Calculated properties

Compound	Symmetry	System	Theory	Remark	Result
Pd5Se8	I-4m2	Va_Pd⁰ defect (6-fold site), 26-atom supercell, Pd-rich conditions	DFT-PBEsol	doubtful: it relaxed to a cell whose proportions differ from the given one's by over 8%	E_form 1.9 eV
Be3Nb	R-3m	neutral Be vacancy (site 3 of 3), 48-atom cell	r2SCAN+D3(BJ)-ATM	-	average DOS within approximately ±0.4 eV of the Fermi level 0.334 states/eV per atom
(100)-oriented Ba2HgSbBi surface	Cmc21	9.8 Å thick	DFT-HSE06	-	calculated minimum direct band gap 1.264 eV
MoReS3Se	Cm	neutral S-on-Re antisite (next to 6 S), 24-atom cell, from the pure elements	rVV10	-	E_form 2.9 eV
(100)-oriented Fe2Co2Ni surface	I4mm	3.7 Å thick	HSEsol	doubtful: the run may have ended in a false, metastable or unconverged electronic or spin state	work function Φ 3.9 eV
β-indium monoselenide	-	Re-for-Se substitution, 6.25% Re-doped	PBEsol+SOC	doubtful: the moment doesn't fit the electron count, so bands are partly filled on this k-mesh	cell spin magnetic moment 2.897 Bohr magnetons; max. atomic spin moment ms 2.140 Bohr magnetons; highest atom-resolved orbital moment mL in absolute value 0.277 Bohr magnetons
LaZnAs2	-	(100) film, about 8 Å thick (on the ordered crystal's own axes), with Cd for the outermost Zn	DFT-PBEsol	-	⟨dNN⟩ 2.650 Å; vertical distance between the top and bottom atoms 7.772 Å; distance from a substituted site to the nearest host atom in the film 2.650 Å
IrAl3	P63/mmc	Co_Ir defect, with 25% cobalt	DFT-r2SCAN	-	a-axis lattice constant 4.239 Å; lattice constant c 7.687 Å; ⟨dNN⟩ (dopant site, 11-fold coordination) 2.614 Å; ΔV_atom/V_atom -2.205 %
Co2PtNi8	C2/m	(100) surface, 12.3 Å film	DFT-HSE06	-	average DOS within approximately ±0.2 eV of the Fermi level 0.214 states/eV per atom; spin polarisation of the electronic states near the Fermi level 2.83 %; max. atomic spin moment ms 2.350 Bohr magnetons
(100)-oriented MgRu2Ge2 surface	I4/mmm	8.4 Å thick	WC	-	average DOS within approximately ±0.2 eV of the Fermi level 0.564 states/eV per atom
fcc elemental iron	Fm-3m	Co_Fe defect, with 12.5% cobalt	r2SCAN+rVV10	-	average DOS within approximately ±0.4 eV of the Fermi level 0.900 states/eV per atom; spin polarisation of the electronic states near the Fermi level -72.24 %; cell spin magnetic moment 21.35 Bohr magnetons; max. atomic spin moment ms 2.899 Bohr magnetons
(100)-oriented PtNi4Cu4 surface	I4/mmm	7.6 Å thick	DFT (LDA)	-	average DOS within approximately ±0.2 eV of the Fermi level 1.262 states/eV per atom; spin polarisation of the electronic states near the Fermi level -53.36 %; max. atomic spin moment ms 0.565 Bohr magnetons